Computed values

compound, system, method, remark, result
"H-containing amorphous SiBCN (8 at.% H, simulated as Si28B24N54C8H10)", "reaction B-N + HF → B-F + H-N of one molecule with one B-N bond, at one 1.45 Å bond picked for a low transition state and for a low product, with the attacked B bonded to 3 N, and the leaving N to 1 H and 2 B at angles of 104° and 118° to the bond, in the product", r2SCAN+rVV10, the glass is a bond-switching model; the attacked bond doesn't fully break, Bader effective charge of the B being attacked 2.34 e; Bader charge on the leaving N atom -1.74 e; partial charge (Bader) on the molecule's F -0.86 e; net Bader charge on the transferring H 0.45 e
"B/P co-doped amorphous silica (3 B and 2 P per 14 Si, Si28B6P4O75 supercell)", "reaction B-O + NH3 → B-NH2 + H-O of one molecule with one B-O bond, post-reaction structure for one representative 1.36 Å bond, target B linked to 3 O, leaving-group O linked to 1 B and 1 Si at 127° to that bond", r2SCAN+rVV10, the glass is a bond-switching model, Bader effective charge of the B being attacked 2.38 e; Bader charge on the leaving O atom -1.48 e; partial charge (Bader) on the molecule's N -1.61 e; net Bader charge on the transferring H 0.66 e
sp²-bonded a-BN, "reaction B-N + H2 → B-H + H-N of one molecule with one B-N bond, in the pristine host without the molecule, for one 1.46 Å bond chosen as representative, with 3 N around the target B and 3 B around the leaving N, at 119° and 129° to the bond", r2SCAN+rVV10, the glass is a bond-switching model, Bader effective charge of the B being attacked 2.26 e; Bader charge on the leaving N atom -2.28 e